First-principles data

r²SCAN+rVV10 run on Ca₃InO (Pm3̄m, cubic) finished: density of states within about 0.2 eV of the Fermi level = 0.645 states/eV per atom
PBEsol run on Au₅Al (P6̄2m, hexagonal) finished: density of states within about 0.2 eV of the Fermi level = 0.294 states/eV per atom, Drude plasma energy (mean over directions) = 7.440 eV, Drude plasma energy (in the basal plane) = 6.835 eV, Drude plasma energy (along c) = 8.523 eV, resistivity times mean free path, ρλ (mean over directions) = 10.18 10⁻¹⁶ Ω m², resistivity times mean free path, ρλ (in the basal plane) = 11.72 10⁻¹⁶ Ω m²
r2SCAN run on SrAu2Sn2 (I4/mmm), on the lattice of SrAu2Al2 finished: density of states within about 0.2 eV of the Fermi level = 0.348 states/eV per atom, Drude plasma energy (mean over directions) = 6.436 eV, Drude plasma energy (in the basal plane) = 6.974 eV, resistivity times mean free path, ρλ (mean over directions) = 12.30 10⁻¹⁶ Ω m², resistivity times mean free path, ρλ (in the basal plane) = 10.59 10⁻¹⁶ Ω m², resistivity times mean free path, ρλ (along c) = 18.15 10⁻¹⁶ Ω m²
r²SCAN+SOC run on SrHgCu₂As₂ (P3̄m1, trigonal) finished: density of states within about 0.2 eV of the Fermi level = 0.246 states/eV per atom
LDA (VWN) run on NiAlP (F-43m) finished: density of states within about 0.2 eV of the Fermi level = 0.189 states/eV per atom, mean Fermi velocity = 4.945 10⁵ m/s
r²SCAN+rVV10 run on P₂Te (P2₁/m, monoclinic) finished: density of states within about 0.2 eV of the Fermi level = 0.041 states/eV per atom
PBEsol run on Ta5Ru (Cmmm), +1.5% uniaxial strain along [100] finished: density of states within about 0.2 eV of the Fermi level = 0.761 states/eV per atom, energy relative to the unstrained cell = 2.113 meV/atom, uniaxial stress, positive in tension = 2.980 GPa
r²SCAN+rVV10 run on HfTaNbRu₃ (P4mm, tetragonal) finished: density of states within about 0.2 eV of the Fermi level = 0.774 states/eV per atom
AM05 run on Ba₂HfTiRh₂Sb₄ (C222, orthorhombic) finished: density of states within about 0.2 eV of the Fermi level = 0.490 states/eV per atom
PBEsol+SOC run on AgCdSn (I4mm, tetragonal) finished: density of states within about 0.2 eV of the Fermi level = 0.383 states/eV per atom
r2SCAN run on Zn₃Ir (I4/mmm, tetragonal) finished: density of states within about 0.2 eV of the Fermi level = 0.301 states/eV per atom, mean Fermi velocity = 6.923 10⁵ m/s, Drude plasma energy (mean over directions) = 5.409 eV, Drude plasma energy (in the basal plane) = 5.406 eV, Drude plasma energy (along c) = 5.415 eV, resistivity times mean free path, ρλ (mean over directions) = 12.27 10⁻¹⁶ Ω m²
HSE06 run on PtRhCuAl (P4₂/mmc, tetragonal) finished: density of states within about 0.2 eV of the Fermi level = 0.262 states/eV per atom
HSE03 run on HfZr₂ (P6/mmm, hexagonal), -1.5% biaxial strain parallel to (0001), zero out-of-plane strain finished: density of states within about 0.2 eV of the Fermi level = 0.560 states/eV per atom, mean Fermi velocity = 3.901 10⁵ m/s, energy relative to the unstrained cell = 8.424 meV/atom, mean in-plane stress, positive in tension = -4.129 GPa
LDA+U+SOC run on Eu₄SSe₂Te (Cmmm, orthorhombic) finished: density of states within about 0.2 eV of the Fermi level = 0.057 states/eV per atom, largest spin moment on one atom = 6.697 μB, largest orbital moment on one atom, in size = 0.028 μB
LDA (VWN) run on CoRuAu₂ (I4̄m2, tetragonal) finished: density of states within about 0.2 eV of the Fermi level = 1.165 states/eV per atom, mean Fermi velocity = 2.371 10⁵ m/s, spin polarisation near the Fermi level = -31.86 %, largest spin moment on one atom = 1.875 μB
r2SCAN run on In₅N₄P (R3m, rhombohedral), -2.25% strain along the [0001] axis, no transverse cell relaxation finished: density of states within about 0.2 eV of the Fermi level = 0.065 states/eV per atom, energy relative to the unstrained cell = 6.099 meV/atom, uniaxial stress, positive in tension = -5.018 GPa